Computed values

compound & symmetry & functional & remark & top zone-centre optical mode [1/cm] \\
\hline
Pb4Hf3TiO12 & Pm & HSE06 & without LO-TO splitting & 794 \\